Formula	Method	Remark	n-type SBH [eV]	p-type SBH [eV]	experimental value
gadolinium diboride/3C-SiC (110) Schottky junction	r²SCAN with HSE06 band edges	this method failed its lab check; 4f levels left out	0.69	1.53	-
P63/mmc Cd(0001) on Fd-3m Si(111)	r²SCAN+rVV10 with HSE06 band edges	this method failed a lab check: a barrier's change between two metals on one substrate	0.76	0.35	Cd on Si: Schottky barrier for electrons 0.78 eV (n-type Si, electrochemically deposited polycrystalline metal, I-V)